First-principles data

## Cs₂Li₃Br₅ (#12)
r2SCAN+rVV10 results
electron effective mass: 0.39 m_e

## ZnNiPdF₆ (#163)
r2SCAN+U results
electron effective mass: 3.00 m_e

## K₂CdFeO₄ (#82)
r2SCAN+U results
electron effective mass: 11.00 m_e

## WMo₂Te₂Se₄ (#156)
r2SCAN+rVV10 results
electron effective mass: 0.74 m_e

## Li₃Sc₂NpSe₆ (#12)
DFT-r2SCAN results
electron effective mass: 0.65 m_e

## K₂SbClF₆ (#1)
DFT-r2SCAN results
electron effective mass: 1.00 m_e

## Cu4O(SeO3)3 (P-1)
DFT-r2SCAN results
electron effective mass: 9.60 m_e

## Rb₄OsO₄ (#12)
DFT-r2SCAN results
electron effective mass: 12.00 m_e

## Ba4OF6 (P42/nmc)
DFT-r2SCAN results
electron effective mass: 0.60 m_e

## KDyS2 (R-3m)
r2SCAN+rVV10 results
electron effective mass: 0.54 m_e

## KIrHCl₆ (#1)
r2SCAN+rVV10 results
electron effective mass: 2.70 m_e

## Zn₂GeSe₄ (#82)
DFT-r2SCAN results
electron effective mass: 0.19 m_e

## KLi₂MoF₆ (#5)
r2SCAN+U results
electron effective mass: 0.65 m_e

## Ca₆Si₂O (#14)
DFT-r2SCAN results
electron effective mass: 0.49 m_e

## VCl₂F₂ (#13)
r2SCAN+U+rVV10 results
electron effective mass: 5.00 m_e

## RbAgFe₂Br₈ (#147)
r2SCAN+U+rVV10 results
electron effective mass: 17.00 m_e

## Y₆CrGe₂S₁₄ (#1)
DFT-r2SCAN results
electron effective mass: 8.10 m_e

## C24H31BN9Tl (R3m)
r2SCAN+rVV10 results
electron effective mass: 8.10 m_e

## AgSc₅S₈ (#216)
DFT-r2SCAN results
electron effective mass: 0.78 m_e

## CaAsF₅ (#14)
DFT-r2SCAN results
electron effective mass: 4.20 m_e

## CsCaPmBr₆ (#163)
r2SCAN+rVV10 results
electron effective mass: 8.30 m_e

## LiH2F3 (Pnma)
r2SCAN+rVV10 results
electron effective mass: 0.66 m_e

## Rb2KAl3F12 (R-3m)
DFT-r2SCAN results
electron effective mass: 0.54 m_e

## Ba₂InO₃Cl (#129)
DFT-r2SCAN results
electron effective mass: 0.39 m_e